DFT results

When YIrGe (space group Pnma) is calculated with r2SCAN meta-GGA, the energy cost of releasing solid yttrium is 1.63 eV per Y atom.